crystal; functional; remark; standard reduction potential vs SHE [V]
aqueous half-reaction [MoOCl2(OH)(H2O)2] + H⁺ + e⁻ ⇌ [MoOCl2(H2O)3]; ωB97M-V/C-PCM//B3LYP-D4 with no outer waters; the same calculation in ωB97M-V/SMD missed its lab check; 0.13